Calculated properties

LaCoZn (P-6m2), on the lattice of LaIrZn by GGA-PBEsol => DOS near EF (about ±0.2 eV) 0.891 states/eV per atom, ⟨vF⟩ 2.750 10⁵ m/s, maximum spin magnetic moment on a single atom 0.000 Bohr magnetons
chromium tungsten antimonide (Cr3WSb8) (P422), (110) plane strained biaxially by -2.4% by r2SCAN+rVV10 => net spin moment 0.77 μ_B/atom